## baddeleyite-type HfO$_2$, pair made of a hydrogen interstitial and a nitrogen-for-oxygen substitution (H$_{i}$–N$_{O}$), on the O site with 3 Hf neighbours at a mean 2.08 Å, net spin 1 μB at charge +1 and 0 μB at charge 0
r2SCAN meta-GGA results
remark: one charge is never the lowest (negative U); from an extrapolated curve; such values missed their lab check
relaxation energy (charge +1, from the geometry of charge 0): 0.91 eV
Huang Rhys factor (charge +1, from the geometry of charge 0): 25